amorphous indium zinc oxide with an atomic In:Zn ratio of 5:1, O atom (bonded to 4 In; 2.97 Å from the defect) at an O vacancy holding one H (charge +1; as H on metal; the missing O was bonded to 3 In and 1 Zn; nearest metals In at 1.8 Å, In at 2.0 Å, Zn at 2.2 Å, In at 2.4 Å and In at 3.4 Å)
functional: r2SCAN
remark: not checked against measurements; a learned potential made the glass; includes a lasting rearrangement of the glass; without the cell's charged background, about 0.2 eV higher per unit of positive charge; with the core hole its sign may differ
initial-state O 1s core-level binding energy shift relative to the O average in the defect-free film: 0.20 eV
initial-state O 1s core-level binding energy shift relative to the same atom in the defect-free structure: -0.12 eV

amorphous indium gallium zinc oxide with an atomic ratio of In:Ga:Zn = 1:1:2, O atom (bonded to 1 In, 1 Ga and 1 Zn; 3.56 Å from the defect) at an O vacancy with one H 3.1 Å away (charge -1; as H on metal; the missing O was bonded to 2 Ga and 1 Zn; the metals nearest to the vacant site are In at 1.8 Å, Zn at 2.1 Å, Ga at 2.7 Å, In at 3.0 Å and Ga at 3.1 Å)
functional: r2SCAN
remark: not checked against measurements; a learned potential made the glass; it may ionize in a larger cell; metals trap two of the electrons, and in HSE06 such forms are almost never as stable as charge +1; without the cell's charged background, about 0.2 eV higher per unit of positive charge; with the core hole its sign may differ
initial-state O 1s core-level binding energy shift relative to the O average in the defect-free film: -0.38 eV
initial-state O 1s core-level binding energy shift relative to the same atom in the defect-free structure: 0.07 eV

low-density amorphous InGaZnO4 (5.53 g/cm³), O atom (bonded to 1 In, 2 Ga and 1 Zn; 2.65 Å from the defect) at an O vacancy (charge 0; the missing O was bonded to 2 In and 2 Ga; nearest metals Ga at 1.8 Å, In at 1.9 Å, Ga at 2.4 Å, In at 2.6 Å and Ga at 3.4 Å)
functional: r2SCAN
remark: not checked against measurements; a learned potential made the glass; with the core hole its sign may differ
initial-state O 1s core-level binding energy shift relative to the O average in the defect-free film: 0.91 eV
initial-state O 1s core-level binding energy shift relative to the same atom in the defect-free structure: 0.06 eV

amorphous indium gallium zinc oxide with an atomic ratio of In:Ga:Zn = 2:3:1, O atom (bonded to 2 In, 1 Ga and 1 Zn; 3.64 Å from the defect) at interstitial H (charge -1; as a hydroxyl; nearest metals Zn at 2.4 Å, In at 2.5 Å, In at 2.5 Å, Ga at 2.7 Å and Ga at 2.7 Å)
functional: r2SCAN
remark: not checked against measurements; a learned potential made the glass; metals trap two of the electrons, and in HSE06 such forms are almost never as stable as charge +1; without the cell's charged background, about 0.2 eV higher per unit of positive charge; with the core hole its sign may differ
initial-state O 1s core-level binding energy shift relative to the O average in the defect-free film: 0.59 eV
initial-state O 1s core-level binding energy shift relative to the same atom in the defect-free structure: -0.23 eV

amorphous gallium zinc oxide with an atomic Ga:Zn ratio of 1:1, O atom (bonded to 1 Ga and 3 Zn; 2.84 Å from the defect) at interstitial H (charge -1; as H on metal; nearest metals Ga at 1.6 Å, Zn at 2.1 Å, Ga at 2.9 Å, Zn at 3.0 Å and Zn at 3.3 Å)
functional: r2SCAN
remark: not checked against measurements; a learned potential made the glass; usually not the lowest form at this charge; without the cell's charged background, about 0.2 eV higher per unit of positive charge; with the core hole its sign may differ
initial-state O 1s core-level binding energy shift relative to the O average in the defect-free film: 0.60 eV
initial-state O 1s core-level binding energy shift relative to the same atom in the defect-free structure: 0.06 eV

amorphous gallium zinc oxide with an atomic Ga:Zn ratio of 2:1, O atom (bonded to 2 Ga and 1 Zn; 3.19 Å from the defect) at an O vacancy (charge +2; the missing O was bonded to 2 Ga and 1 Zn; nearest metals Ga at 2.0 Å, Ga at 2.3 Å, Zn at 2.5 Å, Ga at 3.1 Å and Ga at 3.4 Å)
functional: r2SCAN
remark: not checked against measurements; a learned potential made the glass; includes a lasting rearrangement of the glass; without the cell's charged background, about 0.2 eV higher per unit of positive charge; with the core hole its sign may differ
initial-state O 1s core-level binding energy shift relative to the O average in the defect-free film: 0.21 eV
initial-state O 1s core-level binding energy shift relative to the same atom in the defect-free structure: -0.04 eV

amorphous indium zinc oxide with an atomic In:Zn ratio of 1:2, O atom (bonded to 3 In and 1 Zn; 2.82 Å from the defect) at interstitial H (charge +1; as a hydroxyl; nearest metals Zn at 2.3 Å, Zn at 2.4 Å, In at 2.5 Å, Zn at 2.5 Å and Zn at 2.6 Å)
functional: r2SCAN
remark: not checked against measurements; a learned potential made the glass; without the cell's charged background, about 0.2 eV higher per unit of positive charge; with the core hole its sign may differ
initial-state O 1s core-level binding energy shift relative to the O average in the defect-free film: 0.05 eV
initial-state O 1s core-level binding energy shift relative to the same atom in the defect-free structure: 0.00 eV

amorphous indium zinc oxide with an atomic In:Zn ratio of 1:5, O atom (bonded to 1 In and 3 Zn; 2.98 Å from the defect) at an O vacancy holding one H (charge +1; as H on metal; the missing O was bonded to 2 In and 2 Zn; nearest metals Zn at 1.9 Å, In at 2.2 Å, In at 2.4 Å, Zn at 2.7 Å and Zn at 3.6 Å)
functional: r2SCAN
remark: not checked against measurements; a learned potential made the glass; without the cell's charged background, about 0.2 eV higher per unit of positive charge; with the core hole its sign may differ
initial-state O 1s core-level binding energy shift relative to the O average in the defect-free film: 0.03 eV
initial-state O 1s core-level binding energy shift relative to the same atom in the defect-free structure: 0.25 eV